Simulation summary

1. Ga3NAs2 (P3m1, #156): PBE+D4 density of states within about 0.2 eV of the Fermi level 0.104 states/eV per atom